compound  space group  case  functional  result
Ga4CaBaO8  Imm2  neutral calcium monovacancy (V_Ca), Ca-rich chemical potentials  r2SCAN  change of net moment 0.0 μB
Mo1.5V1.5Ge  Pm-3n  chemically disordered alloy  r2SCAN  volume 14 Å³ per atom